Calculated properties

We ran DFT (r2SCAN) on UHf3N4(01-18) in R-3m, #166 and found that its WF is 2.22 eV. We ran hybrid DFT (HSE06) on BaCaZnS3 in Pnma, #62 and found that its atomic volume is 25.1 Å^3/atom.